Simulation summary

Formula	Symmetry	System	Theory	Remark	Result
SrIrCuO5	C2/c, no. 15	(0 1 0) slab, 9.4-Å-thick slab	DFT-r2SCAN	-	density of states within about 0.2 eV of the Fermi level 0.385 states/eV per atom; spin polarisation near the Fermi level 60.23 %; largest spin moment on one atom 0.655 μB
Ba4GaO	Pmn21, no. 31	(1 0 0) slab, 10.6-Å-thick slab	DFT-r2SCAN	-	density of states within about 0.2 eV of the Fermi level 0.583 states/eV per atom
CoIn2	Fddd	(010) surface, 7.0 Å film	DFT-HSE06	-	density of states within about 0.2 eV of the Fermi level 0.247 states/eV per atom; spin polarisation near the Fermi level 8.32 %; largest spin moment on one atom 1.776 μB
Mg3PdIn	-	film, in (001) orientation,, film thickness ~9 Å, plane indexed on the ordered lattice	TM	doubtful	density of states within about 0.2 eV of the Fermi level 0.587 states/eV per atom
Ca2Ni2GaC	Immm, no. 71	(1 0 0) slab, 4.0-Å-thick slab	DFT-PBEsol	-	density of states within about 0.2 eV of the Fermi level 1.157 states/eV per atom
Ir2Ni	Immm, no. 71	(0 1 0) slab, 12.9-Å-thick slab	EV93	-	density of states within about 0.2 eV of the Fermi level 1.301 states/eV per atom
TaFeGe	P-62m	(10-10) surface, 10.7 Å film	DFT-r2SCAN	-	density of states within about 0.2 eV of the Fermi level 0.603 states/eV per atom; spin polarisation near the Fermi level -2.58 %; largest spin moment on one atom 2.887 μB
Zr4MnRh3	P4/mmm	(110) surface, 6.8 Å film	DFT-HSE06	doubtful	density of states within about 0.2 eV of the Fermi level 0.483 states/eV per atom